Computed values

Within PBE, Al3Sc5N8 [Pm] is found to have a shortest distance from Al to its first shell of neighbours of 2.041 Å and a longest distance from Al to its first shell of neighbours of 2.241 Å.
Within MACE-MPA-0 (machine-learned potential), a sheet of WTeSe is found to have a lowest optical phonon at the zone centre (negative if imaginary) of -78.03 cm⁻¹.
Within PBEsol, YMgKH6 [P3m1] is found to have a mean electron mass of 0.54 electron masses.
Within PBEsol, Al6P5N [P31m] (under biaxial strain of +1.2% in the (0001) plane) is found to have an energy relative to the unstrained cell of 3.396 meV/atom and a mean in-plane stress, positive in tension of 2.474 GPa.